DFT results

c-boron nitride, P = 8 GPa by DFT (PBEsol) → B$_{0}$ 415 GPa; vs lab value: BN (zincblende, F-43m) at ambient pressure: bulk modulus = 382 GPa (angle-dispersive XRD)
zinc-blende CdSe (F-43m) by DFT (PBEsol) → B$_{0}$ 51 GPa; vs lab value: CdSe (P63mc): bulk modulus = 55 GPa
L12 YPt$_{3}$ by DFT (PBEsol) → B$_{0}$ 196 GPa
HfAlB$_{4}$ (#47) by DFT (PBEsol) → B$_{0}$ 233 GPa